Simulation summary

crystal	system	method	remark	result
bare (100) face of TiN	surface N atom (bonded to 5 Ti, and to Mo of the adsorbate; 0.1 Å below the adsorbate-free surface's top heavy atom) beside the adsorbed product of the step MoO2Cl* → MoO2* + Cl* (earlier: MoO2Cl2 dissociates at its bond to Cl), coverage 0.86 × 10¹⁴ cm⁻²	PBEsol ΔSCF on r2SCAN+rVV10 geometries	its lab check passed, but had no case like this; the product may have lower forms	EB(N 1s) (EF = 0, calibrated to one experimental line) 397.92 eV; N 1s CLS relative to the substrate component 0.48 eV
Si(100)-(2×1) with every dimer capped by one OH and one H, the OH groups aligned on one side of the row	N atom (in C6H19N3Sn; bonded to H, 2 C and Sn; donating an H bond to O) of reacted Sn(NMe2)4 (split into C6H19N3Sn (with H from the slab, on Si) and C2H6N (on Si)), coverage 0.85 × 10¹⁴ cm⁻²	HSE06 ΔSCF on r2SCAN+rVV10 geometries	its lab check passed, but had no case like this; other products may be lower	BE(N 1s) relative to E_vac of the surface prior to adsorption (single-line experimental calibration) 404.40 eV
TiN(001)/amorphous HfO2/TiN(001) with an excess of 5.2 O atoms nm⁻²	N atom (bonded to 5 Ti at 2.06 to 2.13 Å; 2.2 Å into the electrode from the electrode's outer plane) in a stack	r2SCAN ΔSCF	atoms' shifts narrowly missed their lab check; one small model of the interface; the stack has a lower, rebuilt form	EB(N 1s) relative to EF, calibrated to one measured peak 396.73 eV; ΔEB(N 1s) relative to the mean line inside the electrode -0.56 eV
(101) surface of α-cristobalite SiO2 with a single-silanol density of 4.9 nm⁻²	N atom (in C16H42N4Zr; bonded to H, 2 C and Zr) of reacted Zr(NEt2)4 (turned into C16H42N4Zr (with H2 from the slab, on O)), coverage 0.61 × 10¹⁴ cm⁻²	HSE06 ΔSCF on r2SCAN+rVV10 geometries	its lab check passed, but had no case like this; other products may be lower	BE(N 1s) relative to E_vac of the surface prior to adsorption (single-line experimental calibration) 405.75 eV
clean β-Si3N4(10-10) surface	surface N atom (bonded to 2 Si, and to Al of the adsorbate; level with the adsorbate-free surface's top heavy atom; one of 2 alike) beside reacted AlMe2Cl (split into CH3Al (on N), CH3 (on Si) and Cl (on Si)), coverage 0.76 × 10¹⁴ cm⁻²	HSE06 ΔSCF on r2SCAN+rVV10 geometries	its lab check passed, but had no case like this; other products may be lower	BE(N 1s) relative to E_vac of the surface prior to adsorption (single-line experimental calibration) 402.62 eV; N 1s CLS relative to the substrate component -0.97 eV
clean (111) surface of iridium	N atom (bonded to 2 H and N, and to Ir of the surface; one of 2 alike) of intact adsorbed N2H4, coverage 0.98 × 10¹⁴ cm⁻²	PBEsol ΔSCF on r2SCAN+rVV10 geometries	-	EB(N 1s) (EF = 0, calibrated to one experimental line) 401.27 eV
bare cubic TaN(100), distorted	N atom (in C6H15NSi; bonded to 2 C and Si, and to Ta of the surface) of reacted SiH3(NiPr2) (split into C6H16NSi (on N and Ta) and H (on Ta)), coverage 0.65 per nm²	PBEsol ΔSCF on r2SCAN+rVV10 geometries	its lab check passed, but had no case like this; the thin slab distorts; the surface is metastable, as it has a lower form; the slab is probably too thin, so it may be 0.4 eV off; other products may be lower	EB(N 1s) (EF = 0, calibrated to one experimental line) 399.18 eV; N 1s CLS relative to the substrate component 0.55 eV
Mo(110) with half a monolayer of O adsorbed at three-fold hollows in a (2×1) pattern	N atom (bonded to N and C, and to 2 Mo of the surface) of intact adsorbed benzotriazole, coverage 0.89 × 10¹⁴ cm⁻²	RPBE ΔSCF on r2SCAN+rVV10 geometries	its lab check passed, but had no case like this	EB(N 1s) (EF = 0, calibrated to one experimental line) 399.64 eV
clean (0001) surface of ruthenium	N atom (bonded to 2 C and Sn; one of 2 alike) of intact adsorbed Sn(NMe2)4, coverage 0.99 × 10¹⁴ cm⁻²	r2SCAN ΔSCF on r2SCAN+rVV10 geometries	its lab check passed, but had no case like this; partly dissociated, with a bond stretched by over 18%; at best metastable, as a reacted form is lower	EB(N 1s) (EF = 0, calibrated to one experimental line) 397.26 eV
Si(001)/nitrided SiO2/HfO2 stack	N atom (bonded to 1 Si at 1.70 Å and 2 Hf at 2.04 to 2.05 Å; 0.2 Å into the amorphous SiO2 from the SiO2/HfO2 interface nearest the channel's lower face) in a stack	r2SCAN ΔSCF on HSE06 geometries	atoms' shifts narrowly missed their lab check; one small model of the interface	N 1s core-electron binding energy (CEBE) from the Si VBM, anchored to one measured line 396.09 eV
non-crystalline InGaZnO4 carrying 6.9 OH per nm² of surface	N atom (bonded to 3 H, and to Ga of the surface; donating an H bond to O) of intact adsorbed NH3, coverage 0.86 × 10¹⁴ cm⁻²	PBEsol ΔSCF on r2SCAN+rVV10 geometries	its lab check passed, but had no case like this; one small patch, and a learned potential made the glass; the surface is metastable, as it has a lower form	BE(N 1s) relative to E_vac of the surface prior to adsorption (single-line experimental calibration) 405.22 eV
hydroxylated (001) face of anatase-phase TiO2 bearing 4.7 terminal OH groups per square nanometer	N atom (in C11H24HfN3; bonded to 2 C and Hf; N-C 1.45 Å, N-Hf 2.08 Å) of reacted HfCp(NMe2)3 (turned into C11H24HfN3 (with H from the slab, on O)), coverage 0.78 × 10¹⁴ cm⁻²	PBEsol ΔSCF on r2SCAN+rVV10 geometries	its lab check passed, but had no case like this; the real surface's full reconstruction is left out; other products may be lower	BE(N 1s) relative to E_vac of the surface prior to adsorption (single-line experimental calibration) 402.72 eV
model of the nitrided Si(001)–SiO2 interface	N atom (bonded to 3 Si at 1.74 to 1.79 Å; 3.2 Å from the defect's centre; 2.1 Å into the amorphous SiO2 from the interface) at a Si dangling bond (backed by three Si, a centre of the Pb family) (charge -1; 1.0 Å into the Si from the interface) in a stack	PBEsol ΔSCF on HSE06 geometries	atoms' shifts narrowly missed their lab check; one small model of the interface	N 1s core-electron binding energy (CEBE) from the Si VBM, anchored to one measured line 397.58 eV
bare RuAl(110)	N atom (bonded to O and Co, and to 2 Ru and Al of the surface) of intact adsorbed Co(CO)3(NO), coverage 1.00 per nm²	RPBE ΔSCF on r2SCAN+rVV10 geometries	its lab check passed, but had no case like this; at best metastable, as a reacted form is lower	EB(N 1s) (EF = 0, calibrated to one experimental line) 399.53 eV
bare (110) face of NiAl	N atom (bonded to 2 H and C, and to Al of the surface) of intact adsorbed aniline, coverage 1.08 × 10¹⁴ cm⁻²	r2SCAN ΔSCF on r2SCAN+rVV10 geometries	its lab check passed, but had no case like this	EB(N 1s) (EF = 0, calibrated to one experimental line) 400.54 eV
bare NiSi(010), in the setting Pnma, whose b is the shortest axis	N atom (in NH2; bonded to 2 H, and to Si of the surface; donating an H bond to N; one of 2 alike) of reacted N2H4 (split into 2 × NH2 (on Si)), coverage 0.89 per nm²	RPBE ΔSCF on r2SCAN+rVV10 geometries	its lab check passed, but had no case like this; the thin slab distorts; the surface is metastable, as it has a lower form; other products may be lower	EB(N 1s) (EF = 0, calibrated to one experimental line) 397.72 eV
amorphous Al2O3 surface at a coverage of 7.2 F atoms per nm²	N atom (bonded to 3 H, and to Al of the surface) of intact adsorbed NH3, coverage 0.90 × 10¹⁴ cm⁻²	PBEsol ΔSCF on r2SCAN+rVV10 geometries	its lab check passed, but had no case like this; one small patch, and a learned potential made the glass; the surface is metastable, as it has a lower form; a bond of the surface opens	BE(N 1s) relative to E_vac of the surface prior to adsorption (single-line experimental calibration) 407.75 eV
amorphous Al2O3 on an amorphous Si3N4 substrate	mean line of the regular N atoms inside the amorphous Si3N4 in a stack	PBEsol ΔSCF on HSE06 geometries	one small model of the interface	ECL(N 1s) − E_VBM(a-Si3N4) on a binding-energy scale calibrated to one measured line 396.90 eV
gaseous benzotriazole	N atom (bonded to H, C and N), single molecule in vacuum	HSE06 ΔSCF on r2SCAN+rVV10 geometries	-	vacuum-referenced N 1s core-level binding energy calibrated against one experimental peak 406.97 eV; N 1s binding energy shift relative to N bonded to 3 H in gas-phase NH3 1.45 eV
hydroxylated monoclinic HfO2 (-111) facet with 2.3 terminal OH and 2.3 μ-OH groups per nm²	N atom (in C6H17HfN2; bonded to 2 C and Hf) of the adsorbed product of the step O-Hf(NEtMe)3* → O-HfH(NEtMe)2* + MeN=CHMe (earlier: Hf(NEtMe)4 binds at O-H and loses NEtMe as HNEtMe), coverage 0.76 × 10¹⁴ cm⁻²	HSE06 ΔSCF on r2SCAN+rVV10 geometries	its lab check passed, but had no case like this; the product may have lower forms	BE(N 1s) relative to E_vac of the surface prior to adsorption (single-line experimental calibration) 402.57 eV
amorphous Al2O3 between TiN(001) electrodes with 5.2 more O per nm²	N atom (bonded to 5 Ti at 2.09 to 2.26 Å and 1 Al at 2.11 Å; in the electrode's outer plane) in a stack	PBEsol ΔSCF on r2SCAN geometries	atoms' shifts narrowly missed their lab check; one small model of the interface; the stack has a lower, rebuilt form	EB(N 1s) relative to EF, calibrated to one measured peak 396.83 eV; ΔEB(N 1s) relative to the mean line inside the electrode -0.67 eV; initial-state contribution to the N 1s core-level shift relative to the mean line inside the electrode -0.64 eV; final-state effect on the nitrogen 1s binding energy relative to the average inside the electrode -0.03 eV
clean C54-TiSi2(001) slab	N atom (bonded to 2 C and Hf) of intact adsorbed HfCp(NMe2)3, coverage 0.64 × 10¹⁴ cm⁻²	RPBE ΔSCF on r2SCAN+rVV10 geometries	its lab check passed, but had no case like this; the thin slab distorts; the surface is metastable, as it has a lower form; partly dissociated, with a bond stretched by over 18%; the hole is probably overscreened in this small cell; a charge-transfer final state, so the main line may lie higher	EB(N 1s) (EF = 0, calibrated to one experimental line) 398.07 eV
gaseous tris(diethylamido)aluminium (Al(NEt2)3)	N atom (bonded to 2 C and Al; one of 3 alike), single molecule in vacuum	RPBE ΔSCF on r2SCAN+rVV10 geometries	its lab check passed, but lacked some of these elements	vacuum-referenced N 1s core-level binding energy calibrated against one experimental peak 402.94 eV; N 1s binding energy shift relative to N bonded to 3 H in gas-phase NH3 -2.58 eV
gaseous bis(1-dimethylamino-2-propoxo)nickel (Ni(dmap)2)	N atom (bonded to 3 C and Ni; one of 2 alike), single molecule in vacuum	r2SCAN ΔSCF on r2SCAN+rVV10 geometries	its lab check passed, but lacked some of these elements	vacuum-referenced N 1s core-level binding energy calibrated against one experimental peak 405.45 eV; N 1s binding energy shift relative to N bonded to 3 H in gas-phase NH3 -0.07 eV; ΔBE_initial(N 1s) vs. N bonded to 3 H in NH3(g) 1.96 eV; screening contribution to the N 1s binding energy shift with respect to N bound to 3 H atoms in gaseous NH3 -2.03 eV